Calculated properties

When Si substituting for Ge (9-fold site) in Sc3Ni4Ge4 in Immm (1 in 12) is calculated with DFT-r2SCAN, the substitution energy is -0.06 eV. When antimony on the magnesium site in MgCN2 in P6_3/mmc (1 out of 18) is calculated with DFT-PBEsol, the substitution energy is 6.03 eV. We ran DFT-r2SCAN on Cl substituting for Br (4-fold site) in CsAg2Br3 in Cmcm (1 in 12) and found that its substitution energy is -0.12 eV. We ran r2SCAN+SOC on zinc on the gallium site in GaTa5Si2 in Fmmm (1 out of 4) (remark: doubtful: it includes the strain energy of another functional's geometry) and found that its substitution energy is 0.91 eV.